Simulation summary

Task: estimate the r2SCAN+rVV10 result for AsAu2CsSe4 (I222).
Answer: mean Bader basin volume (Cs) 37.5 Å³, mean Bader basin volume (Au) 29.4 Å³, mean Bader basin volume (As) 17.7 Å³ and mean Bader basin volume (Se) 32.3 Å³

Q: What does r2SCAN+rVV10 give for KLaSeTe (R3m)?
A: The mean Bader basin volume (K) is 22.3 Å³, the mean Bader basin volume (La) is 23.2 Å³, the mean Bader basin volume (Te) is 51.2 Å³ and the mean Bader basin volume (Se) is 43.1 Å³.

Task: estimate the r²SCAN result for Cu2Hf2Ni5 (C2/m).
Answer: mean Bader basin volume (Hf) 13.1 Å³, mean Bader basin volume (Ni) 12.9 Å³ and mean Bader basin volume (Cu) 12.0 Å³

Q: What does r2SCAN+U+rVV10 give for Br4CrFr2 (I4/mmm)?
A: The mean Bader basin volume (Fr) is 43.0 Å³, the mean Bader basin volume (Cr) is 12.4 Å³ and the mean Bader basin volume (Br) is 37.4 Å³.

Task: estimate the r²SCAN result for Dy3Ru4Si12 (Cmce).
Answer: mean Bader basin volume (Dy) 15.3 Å³, mean Bader basin volume (Ru) 18.8 Å³ and mean Bader basin volume (Si) 15.1 Å³

Q: What does r²SCAN give for NiPt3Cu4 (Immm)?
A: The mean Bader basin volume (Ni) is 10.2 Å³, the mean Bader basin volume (Pt) is 17.1 Å³ and the mean Bader basin volume (Cu) is 10.6 Å³.

Task: estimate the r²SCAN result for CuZnZr2 (P4/mmm).
Answer: mean Bader basin volume (Zr) 16.4 Å³, mean Bader basin volume (Cu) 18.8 Å³ and mean Bader basin volume (Zn) 19.6 Å³

Task: estimate the r²SCAN result for Ac3BO9Ru (P63).
Answer: mean Bader basin volume (Ac) 21.4 Å³, mean Bader basin volume (Ru) 9.8 Å³, mean Bader basin volume (B) 1.5 Å³ and mean Bader basin volume (O) 14.5 Å³

Task: estimate the r²SCAN result for RhAg2Au8 (C2/m).
Answer: mean Bader basin volume (Rh) 15.9 Å³, mean Bader basin volume (Ag) 14.9 Å³ and mean Bader basin volume (Au) 17.8 Å³

Q: What does r2SCAN+rVV10 give for K3Sb2Sc (Ibam)?
A: The mean Bader basin volume (K) is 26.6 Å³, the mean Bader basin volume (Sc) is 14.1 Å³ and the mean Bader basin volume (Sb) is 68.9 Å³.

Task: estimate the r²SCAN result for Au6GaAl (I4/mmm).
Answer: mean Bader basin volume (Au) 19.6 Å³, mean Bader basin volume (Ga) 12.9 Å³ and mean Bader basin volume (Al) 7.7 Å³

Q: What does r²SCAN give for CNb6P2 (C2/m)?
A: The mean Bader basin volume (Nb) is 15.0 Å³, the mean Bader basin volume (C) is 11.3 Å³ and the mean Bader basin volume (P) is 17.7 Å³.

Q: What does r2SCAN+rVV10 give for Ba8Bi5F (I-4)?
A: The mean Bader basin volume (Ba) is 32.4 Å³, the mean Bader basin volume (Bi) is 57.9 Å³ and the mean Bader basin volume (F) is 26.4 Å³.

Q: What does r2SCAN+U give for LuO3Ti (Cc)?
A: The mean Bader basin volume (Lu) is 11.5 Å³, the mean Bader basin volume (Ti) is 9.3 Å³ and the mean Bader basin volume (O) is 13.4 Å³.

Q: What does r²SCAN give for Sc2NbCo5B2 (P4/mbm)?
A: The mean Bader basin volume (Sc) is 9.7 Å³, the mean Bader basin volume (Nb) is 14.1 Å³, the mean Bader basin volume (Co) is 13.3 Å³ and the mean Bader basin volume (B) is 8.7 Å³.

Task: estimate the r²SCAN result for Pd4Sn4Y3 (Immm).
Answer: mean Bader basin volume (Y) 16.3 Å³, mean Bader basin volume (Pd) 22.8 Å³ and mean Bader basin volume (Sn) 25.0 Å³

Q: What does r2SCAN+rVV10 give for C5H8NO4Tl (P21)?
A: The mean Bader basin volume (Tl) is 30.6 Å³, the mean Bader basin volume (C) is 6.6 Å³, the mean Bader basin volume (O) is 16.3 Å³, the mean Bader basin volume (N) is 12.6 Å³ and the mean Bader basin volume (H) is 4.9 Å³.

Q: What does r²SCAN give for O4PSc (P63mc)?
A: The mean Bader basin volume (Sc) is 10.3 Å³, the mean Bader basin volume (P) is 2.7 Å³ and the mean Bader basin volume (O) is 19.7 Å³.

Task: estimate the r2SCAN+U result for LiNiPtO4 (Imma).
Answer: mean Bader basin volume (Li) 3.3 Å³, mean Bader basin volume (Ni) 7.7 Å³, mean Bader basin volume (Pt) 12.5 Å³ and mean Bader basin volume (O) 12.6 Å³

Q: What does r2SCAN+rVV10 give for BiCaSc (P4/nmm)?
A: The mean Bader basin volume (Ca) is 15.9 Å³, the mean Bader basin volume (Sc) is 18.9 Å³ and the mean Bader basin volume (Bi) is 50.3 Å³.

Q: What does r²SCAN give for HfIrPt (Cmcm)?
A: The mean Bader basin volume (Hf) is 11.7 Å³, the mean Bader basin volume (Ir) is 19.7 Å³ and the mean Bader basin volume (Pt) is 17.7 Å³.

Task: estimate the r2SCAN+rVV10 result for C8H11Cl2CuN2 (P-1).
Answer: mean Bader basin volume (N) 13.5 Å³, mean Bader basin volume (H) 5.4 Å³, mean Bader basin volume (Cu) 12.6 Å³, mean Bader basin volume (C) 9.8 Å³ and mean Bader basin volume (Cl) 30.2 Å³

Q: What does r2SCAN+U give for Ba2Co2F11 (P32)?
A: The mean Bader basin volume (Ba) is 24.6 Å³, the mean Bader basin volume (Co) is 7.5 Å³ and the mean Bader basin volume (F) is 14.4 Å³.

Task: estimate the r²SCAN result for As3BiPt4Sr2 (P-4m2).
Answer: mean Bader basin volume (Sr) 18.3 Å³, mean Bader basin volume (Pt) 23.9 Å³, mean Bader basin volume (Bi) 23.2 Å³ and mean Bader basin volume (As) 19.4 Å³